- chalcocyanite (CuSO$_{4}$): HSE calculated smallest valence-to-conduction band separation at the same k-point 3.88 eV